Computed values

crystal & symmetry & system & method & energy relative to the unstrained structure [meV per atom] & uniaxial stress σ (positive in tension) [GPa] \\
\hline
Cu4In4Se7S & Imm2, orthorhombic & [010] axis strained uniaxially by -1.2% & PBEsol & 0.774 & -0.808 \\